{"formula": "K₂PbSe₂O₈", "sg": "R3̄m, rhombohedral", "case": "under biaxial strain of -2.4% in the (112̄0) plane", "xc": "PBEsol+D3", "calculated band gap Eg [eV]": 2.8}
{"formula": "ordered Ge₀.₂₅Si₀.₇₅", "sg": "R3m, rhombohedral", "xc": "PBE0", "calculated band gap Eg [eV]": 1.7}
{"formula": "In3BP4", "sg": "Amm2", "xc": "hybrid DFT (HSE06)", "calculated band gap Eg [eV]": 0.7}
{"formula": "ordered AlP₀.₈As₀.₂", "sg": "Imm2, orthorhombic", "xc": "rMGGAC", "calculated band gap Eg [eV]": 2.1}
{"formula": "BaHfV₂O₈", "sg": "P3̄m1, trigonal", "case": "under biaxial strain of +2% in the (101̄0) plane", "xc": "TPSSh", "calculated band gap Eg [eV]": 4.1}
{"formula": "rhombohedral perovskite BiAlO₃", "case": "+2.4% biaxial (112̄0) strain at constant perpendicular cell length", "xc": "DD-RSH-CAM", "calculated band gap Eg [eV]": 5.1}
{"formula": "NaAsCO", "sg": "R3̄, rhombohedral", "xc": "HISS+SOC", "calculated band gap Eg [eV]": 2.8}
{"formula": "V₆In₂N", "sg": "Fm3̄m, cubic", "xc": "HISS", "calculated band gap Eg [eV]": 0.0}
{"formula": "TaNb2W3", "sg": "Amm2", "xc": "WC", "calculated band gap Eg [eV]": 0.0}
{"formula": "delafossite AgInO2", "sg": "R-3m", "case": "+2.4% uniaxial strain along [1-100], other dimensions held", "xc": "HSEsol", "calculated band gap Eg [eV]": 1.6, "lab value": "unstrained AgInO2 (α, delafossite, R-3m): band gap 1.92 eV"}
{"formula": "TaNiAl", "sg": "Imma", "case": "on the lattice of TaAgAl", "xc": "DFT-PBEsol", "calculated band gap Eg [eV]": 0.0}
{"formula": "ordered Fe₃Al₀.₅Ga₀.₅Si₂", "sg": "I4/mmm, tetragonal", "xc": "rMGGAC", "calculated band gap Eg [eV]": 0.0}